{"formula": "gaseous YCp2(OiPr)", "xc": "PBE0-D3(BJ)", "dipole moment [D]": 0.18, "HOMO energy, E_HOMO [eV]": -6.20, "theoretical ΔE_HOMO-LUMO [eV]": 4.99, "zero-point energy (ZPE) [kJ/mol]": 694.8, "S° at T = 298 K [J/(mol K)]": 549, "ω of the strongest IR band (harmonic) [1/cm]": 792}
{"formula": "isolated neutral P–Sb diatomic system", "case": "for the lowest state found, signed by the polarity of the antimony end", "xc": "scalar-relativistic r2SCAN", "net electric dipole at a pair distance of 2.2 Å [D]": 1.44}
{"formula": "gaseous BMe2(acac)", "case": "acac: acetylacetonato", "xc": "PBE0-D3(BJ)", "dipole moment [D]": 4.62, "HOMO energy, E_HOMO [eV]": -6.75, "theoretical ΔE_HOMO-LUMO [eV]": 4.92, "zero-point energy (ZPE) [kJ/mol]": 504.8, "S° at T = 298 K [J/(mol K)]": 435, "ω of the strongest IR band (harmonic) [1/cm]": 1593}
{"formula": "isolated neutral C–Nb diatomic system", "case": "for the lowest state found, signed by the polarity of the niobium end", "xc": "scalar-relativistic r2SCAN", "net electric dipole at a pair distance of 0.125 Å [D]": 1.12, "net electric dipole at a pair distance of 0.15 Å [D]": 0.98, "net electric dipole at a pair distance of 0.2 Å [D]": 0.96, "net electric dipole at a pair distance of 0.25 Å [D]": 0.41, "net electric dipole at a pair distance of 0.3 Å [D]": 0.46, "net electric dipole at a pair distance of 0.35 Å [D]": 0.50}
{"formula": "gaseous [Al(SH)3]2", "xc": "PBE0-D3(BJ)", "dipole moment [D]": 2.06, "HOMO energy, E_HOMO [eV]": -7.50, "theoretical ΔE_HOMO-LUMO [eV]": 6.44, "zero-point energy (ZPE) [kJ/mol]": 156.8, "S° at T = 298 K [J/(mol K)]": 532, "ω of the strongest IR band (harmonic) [1/cm]": 432}
{"formula": "isolated neutral H–Hg diatomic system", "case": "for the lowest state found, signed by the polarity of the mercury end", "xc": "scalar-relativistic r2SCAN", "net electric dipole at a pair distance of 0.7 Å [D]": -0.52, "net electric dipole at a pair distance of 0.8 Å [D]": -0.69, "net electric dipole at a pair distance of 0.9 Å [D]": -0.82, "net electric dipole at a pair distance of 1 Å [D]": -0.85, "net electric dipole at a pair distance of 1.1 Å [D]": -0.80, "net electric dipole at a pair distance of 1.2 Å [D]": -0.69}
{"formula": "gaseous GaMe(OiPr)", "case": "name: isopropoxo(methyl)gallium", "xc": "ωB97M-V without VV10//ωB97X-D3(BJ)", "dipole moment [D]": 0.82}
{"formula": "gaseous CuCp(C2H4)", "xc": "PBE0-D3(BJ)", "dipole moment [D]": 2.05, "HOMO energy, E_HOMO [eV]": -5.83, "theoretical ΔE_HOMO-LUMO [eV]": 5.08, "zero-point energy (ZPE) [kJ/mol]": 359.5, "S° at T = 298 K [J/(mol K)]": 388, "ω of the strongest IR band (harmonic) [1/cm]": 790}
{"formula": "isolated neutral B–Ne diatomic system", "case": "for the lowest state found, signed by the polarity of the neon end", "xc": "scalar-relativistic r2SCAN", "net electric dipole at a pair distance of 0.6 Å [D]": -3.28, "net electric dipole at a pair distance of 0.7 Å [D]": 3.99, "net electric dipole at a pair distance of 0.8 Å [D]": 4.53, "net electric dipole at a pair distance of 0.9 Å [D]": 4.65, "net electric dipole at a pair distance of 1 Å [D]": 4.56, "net electric dipole at a pair distance of 1.1 Å [D]": 4.38}
{"formula": "gaseous AlBrI2", "case": "name: bromodiiodoaluminium", "xc": "ωB97M-V without VV10//ωB97X-D3(BJ)", "dipole moment [D]": 0.36}
{"formula": "isolated neutral Ti–Ag diatomic system", "case": "for the lowest state found, signed by the polarity of the silver end", "xc": "scalar-relativistic r2SCAN", "net electric dipole at a pair distance of 0.6 Å [D]": -3.76, "net electric dipole at a pair distance of 0.7 Å [D]": -2.95, "net electric dipole at a pair distance of 0.8 Å [D]": -2.91, "net electric dipole at a pair distance of 0.9 Å [D]": -3.33, "net electric dipole at a pair distance of 1 Å [D]": -3.85, "net electric dipole at a pair distance of 1.1 Å [D]": -4.21}
{"formula": "gaseous IrOCl2", "case": "name: dichlorooxoiridium", "xc": "ωB97M-V without VV10//ωB97X-D3(BJ)", "dipole moment [D]": 0.25}